Calculated properties

FeCl2 (space group R-3m) by DFT (LDA) → average DOS within approximately ±0.2 eV of the Fermi level 0.823 states/eV per atom, mean Fermi velocity ⟨vF⟩ 1.395 10⁵ m/s, spin polarization near EF -100 %, largest local spin magnetic moment μ_spin 3.438 μ_B [experimental value: ordered moment = 4.4 μB (hexagonal, for Fe, neutron diffraction)]
OsSi (space group Pm-3m), +4.5% shear strain between [110] and [001] by DFT-PBEsol → min. optical phonon freq. at Γ (imag. as negative) 192.2 cm-1
CuCo₃ (space group I4/mmm) by DFT-PBEsol → magnetization M 1.28 μB per atom
TiS₂ (space group P-3m1), -1.5% biaxial strain in the (0001) plane by r²SCAN+rVV10 → average DOS within approximately ±0.2 eV of the Fermi level 0.076 states/eV per atom, strain energy 5.534 meV/atom, average of the two in-plane principal stresses (tension taken as positive) -2.825 GPa
CrAgO₂ (space group C2/m), -3% biaxial strain in the (100) plane by optB88-vdW → magnetization M 0.00 μB per atom
In2Cu (space group I4/mmm) by LAK → average DOS within approximately ±0.2 eV of the Fermi level 0.352 states/eV per atom
WS₂, two-dimensional structure, +3% biaxial strain in its plane by DFT-PBEsol → min. optical phonon freq. at Γ (imag. as negative) 286.3 cm-1
wurtzite CdSe by DFT-PBEsol → lattice parameter a 4.308 Å, c-axis lattice parameter 7.030 Å, density ρ 5.624 g/cc, average nearest-neighbour interatomic distance 2.636 Å [experimental value: a = 4.299, c = 7.01 Å (hexagonal), density = 5.68 g/cm³ (hexagonal, class 6mm)]